Simulation summary

- 4H-SiC, Be at the Si position neighboring vanadium at the Si position, 4H polytype, charge -2, spin 1/2, on the hexagonal site of Si and the quasi-cubic site of Si, about Cs symmetry, nucleus: Be with 4 C at 1.88 to 1.96 Å, part of the defect, 2.9 Å from the atom with the most spin: DFT-HSE06 isotropic hyperfine coupling constant for ⁹Be 0.67 MHz, ⁹Be anisotropic hyperfine parameter b (A∥ = a + 2b) -0.43 MHz, ⁹Be quadrupole coupling constant 0.47 MHz, η_EFG 0.04, N↑ − N↓ in the atom's Voronoi cell -0.006 electrons, PAW-sphere p spin population of the atom -0.003 electrons
- zinc-blende GaAs, Be_Ga–O_As center, charge -1, spin 1/2, about Cs symmetry, nucleus: Be with 1 O at 1.62 Å and 3 As at 2.32 to 2.47 Å, part of the defect, 3.75 Å from the atom with the most spin: PBEsol on HSE06 geometries (remark: this charge is never the stable one) isotropic hyperfine coupling constant for ⁹Be 0.03 MHz, ⁹Be anisotropic hyperfine parameter b (A∥ = a + 2b) -0.24 MHz, ⁹Be quadrupole coupling constant -0.91 MHz, N↑ − N↓ in the atom's Voronoi cell 0.013 electrons
- h-BN (space group P63/mmc, #194), Be_B–Be_B center, at the measured lattice, charge +1, spin 3/2, about C1 symmetry, nucleus: Be with 3 N at 1.54 to 1.58 Å, part of the defect, 1.58 Å from the atom with the most spin: DFT-HSE06 isotropic hyperfine coupling constant for ⁹Be 2.24 MHz, ⁹Be anisotropic hyperfine parameter b (A∥ = a + 2b) -0.57 MHz, ⁹Be quadrupole coupling constant 2.41 MHz, η_EFG 0.26, N↑ − N↓ in the atom's Voronoi cell 0.011 electrons, PAW-sphere s spin population of the atom -0.005 electrons
- C (space group Fd-3m), Be on C's site next to Be on C's site, charge 0, spin 1, about C3v symmetry, nucleus: Be with 3 C at 1.77 Å and 1 Be at 1.86 Å, part of the defect, 1.77 Å from the atom with the most spin: r²SCAN on HSE06 geometries isotropic hyperfine coupling constant for ⁹Be 8.85 MHz, ⁹Be anisotropic hyperfine parameter b (A∥ = a + 2b) 0.97 MHz, ⁹Be quadrupole coupling constant 0.48 MHz, N↑ − N↓ in the atom's Voronoi cell 0.116 electrons